DFT results

Formula & Case & Method & Remark & Barrier for the forward reaction [eV] & Reverse energy barrier [eV] & ΔE = E_final − E_initial [eV] \\
\hline
O vacancy near the SiO2 interface on the polar faces of 4H-SiC (model 3) & 0.6 Å into the amorphous SiO2 from interface 2, the C face, (000-1), of 4H-SiC against SiO2, total charge 0, reaction: Si-C + H2O → Si-OH + H-C & r2SCAN+rVV10 & one path at one site in one model; the bonds that change differ from those named; may include a change elsewhere in the stack; not checked against measurements & 3.01 & 3.15 & -0.14 \\